pristine Ir(111), ordered monolayer of the phosphonic acid C11H25O3P (R-PO(OH)2 → RPO3H* + ½ H2, R = undecyl), 3.93 molecules per nm², 1 per cell | optB88-vdW on rev-vdW-DF2 geometries (remark: not checked against measurements; noisy by about 0.05 eV) | work function of the surface without the monolayer 5.77 eV
pristine Cu(110), ordered monolayer of the carboxylic acid C13H26O2 (R-COOH → RCOO* + ½ H2, R = dodecyl), 3.72 molecules per nm², 1 per cell | optB88-vdW on rev-vdW-DF2 geometries (remark: not checked against measurements; noisy by about 0.05 eV) | work function of the surface without the monolayer 4.77 eV
clean (110) facet of RuAl, ordered monolayer of the sulfonic acid C10H5F17O3S (R-SO3H → RSO3* + ½ H2, R = 1H,1H,2H,2H-perfluorodecyl), 3.19 molecules per nm², 2 per cell | optB88-vdW on rev-vdW-DF2 geometries (remark: not checked against measurements; r2SCAN+rVV10's magnetism here may be an artefact; noisy by about 0.05 eV) | work function of the surface without the monolayer 4.92 eV
pristine Al(111), ordered monolayer of the carboxylic acid C7H5F9O2 (R-COOH → RCOO* + ½ H2, R = 1H,1H,2H,2H-perfluorohexyl), 2.42 molecules per nm², 1 per cell | rev-vdW-DF2 (remark: not checked against measurements) | work function of the surface without the monolayer 4.24 eV